Computed values

| compound | symmetry | case | functional | theoretical band gap [eV] |
|---|---|---|---|---|
| Ta3Co5 | Cmmm | at 8 GPa | HSE06 | 0.00 |